* monoclinic Sc8Si3C3 [C2, no. 5]: PET-OMat-S (machine-learned potential) bulk elastic modulus 76 GPa
* FeTiF6 [P-1], on the lattice of MnTiF6: PBEsol+DMFT maximum PM-phase persistent d-shell moment 3.890 Bohr magnetons, largest instantaneous d-shell magnetic moment 3.904 Bohr magnetons
* monoclinic Li2BiSbS4 [P2/m, no. 10]: TASK (remark: doubtful) effective mass of electrons 0.37 m_e
* tetragonal SnSi4C5 [I-4m2, no. 119]: r²SCAN0 calculated lowest direct band-gap energy E_dir 3.014 eV
* rhombohedral PtCoO2 [R-3m, no. 166], sheared by +4.5% between the [1-100] and [11-20] axes: GGA-PBEsol λep 0.069, mean free path of electrons at 300 K 49.52 nm
* rhombohedral Rb2InBiI6 [R-3, no. 148], (11-20) in-plane biaxial strain of -1.2%: HSE calculated lowest direct band-gap energy E_dir 1.073 eV
* tetragonal HgP2 [I4122, no. 98]: GGA-PBEsol (remark: doubtful: two programs disagree under PBEsol) elastic stiffness coefficient c44 -12.39 GPa
* AgSO4 [P-1], -1.5% biaxial strain in the (010) plane: PET-OMAD-S (machine-learned potential) strain energy 0.654 meV per atom, mean in-plane normal stress in the tension-positive convention -0.504 GPa
* orthorhombic germanium diselenide [Fdd2, no. 43]: r²SCAN mean atomic volume 28 Å³ per atom
* hexagonal Ti2PtPdGa2 [P-6m2, no. 187], under 12 GPa pressure: GGA-PBEsol relative volume change -6.199 %
* rhombohedral BaMgTl2Cl6 [R-3, no. 148], at the lattice parameters of SrMgTl2Cl6: GAM static dielectric constant ε0 13
* Sr2IrGa [R3m]: WC+SOC calculated Eg 0.0 eV